r2SCAN+rVV10 predicts that NiSc2RuTe2 (space group #122) has an electron band mass of 0.91 m_0.

r2SCAN gives ferroelectric LiNbO3 an electron band mass of 1.72 m_0.

r2SCAN predicts that Cs2AgSnCl5 (space group #46) has an electron band mass of 0.91 m_0.

r2SCAN+rVV10 gives NaLiBa2Bi2 (space group #187) an electron band mass of 0.34 m_0.

r2SCAN+rVV10 gives HgScI5 (space group #82) an electron band mass of 1.32 m_0.

r2SCAN+rVV10 gives RbAg3Se2 (space group #12) an electron band mass of 0.17 m_0.

r2SCAN gives rhombohedral perovskite LaAlO3 an electron band mass of 0.77 m_0.

r2SCAN gives TaO2I (space group Cmcm) an electron band mass of 0.50 m_0.

r2SCAN predicts that SrSb2O6 (space group #155) has an electron band mass of 0.45 m_0.

r2SCAN+rVV10 predicts that BaGa2Te4 (space group I-4) has an electron band mass of 0.97 m_0.

r2SCAN+rVV10 predicts that NbO2Cl (space group #11) has an electron band mass of 0.79 m_0.

r2SCAN gives CaB3C4N (space group #25) an electron band mass of 0.44 m_0.

r2SCAN+D4 predicts that Mo2BTeSe4 (space group #156) has an electron band mass of 0.80 m_0.

r2SCAN+rVV10 predicts that CaGeI4 (space group P21/m) has an electron band mass of 0.70 m_0.

r2SCAN, without spin-orbit coupling predicts that ZrSe2S (space group P21/m) has an electron band mass of 0.28 m_0.

r2SCAN predicts that In2Ga4O9 (space group P63/mcm) has an electron band mass of 0.24 m_0.